crystal	symmetry	case	theory	result	expt.
MgCdGe2P4	I-4	+2.4% biaxial strain in the (001) plane	HSE06@PBE	computed smallest valence-to-conduction band gap at the same k-point 1.880 eV	-
SnTe (tin telluride)	No. 194	relaxed from the NiAs structure type	AM05	computed energy gap 0.00 eV	SnTe (phase not stated): band gap = 0.3 eV (4 K, approximate)
Bi3Se4Br	C2/m	-	PBEsol	cell length a 20.44 Å; b lattice parameter 4.057 Å; cell parameter along the c axis 11.96 Å; crystallographic density D_x 7.571 g/cm³; average nearest-neighbor distance ⟨d_NN⟩ 2.813 Å; lattice parameter β (conventional cell) 115.2 °	-
BiSb (bismuth antimonide)	No. 13	(001) plane strained biaxially by +0.5%	AM05	volume 33.8 Å³/atom	-